Computed values

r2SCAN+rVV10 run on Ag2CdSnTe2Se2 (#5) finished: density = 5.88 g/cm³, energy above competing phases = 42 meV/atom, cohesive energy = 2.99 eV/atom
DFT (r2SCAN) run on Mn3As (#63) finished: density = 6.70 g/cm³, energy above competing phases = -3 meV/atom, cohesive energy = 3.41 eV/atom, states at Fermi level = 0.35 per eV per atom